Calculated properties

YAlGa<sub>6</sub>N<sub>8</sub> (space group C2/m, #12) was studied in r2SCAN, where its mean distance from the Al site to its 6 nearest neighbours equals 2.092 Å.